Formula  Symmetry  Method  Plasma frequency [eV]  Fermi velocity v_F (rms) [×10⁵ m/s]  ρλ [×10⁻¹⁶ Ω m²]  min. plasma freq. [eV]  max. plasma freq. [eV]  Electrical resistivity times electron mean free path (ρ·λ) for transport along the best axis [×10⁻¹⁶ Ω m²]
Ni14CrW  P4/mmm  r2SCAN  3.06  1.83  12.8  2.34  3.37  11.1
Ti4InSe8  R-3m  r2SCAN+rVV10  1.91  2.98  42.1  0.96  2.24  31.2
In2ZnPt2  Immm  r2SCAN  6.88  10.5  11.5  5.17  7.78  8.82
Ag4ZnIn  P4/mmm  r2SCAN  8.39  13.8  9.89  8.07  8.54  9.39
Ga8Ir3Sr3  Immm  r2SCAN  3.34  4.35  20.8  3.02  3.65  17.0
PtIr2RhLa6  R3  r2SCAN  2.40  3.13  28.7  2.38  2.44  28.5
Pd5Fe  P-62m  r2SCAN  4.86  4.48  12.7  4.54  5.02  11.9
InZnIr2Co2Zr2  P-4m2  r2SCAN  3.75  5.62  20.4  3.48  3.87  20.0
Zn4CaBa  Immm  r2SCAN  4.46  5.52  15.3  3.47  5.32  11.6
Ag3Sn  Imm2  r2SCAN  7.12  11.5  11.9  6.85  7.35  11.0
SnRuSc2  P4/mmm  r2SCAN  3.90  6.36  22.3  3.76  4.15  18.2
In2Au3Sb  Cmcm  r2SCAN  5.32  9.00  16.5  5.07  5.57  14.5
Zn2CuPt2CoTi2  P-4m2  r2SCAN  3.58  3.77  15.0  3.57  3.59  14.8
Pd4SrB  Pnma  r2SCAN  3.26  5.10  24.6  2.45  4.15  16.0
PtPd2Ni2Fe2  C2/m  r2SCAN  4.91  4.10  12.4  4.72  5.23  11.5
CoMnTa  Imma  r2SCAN  2.98  2.64  15.7  2.81  3.14  14.2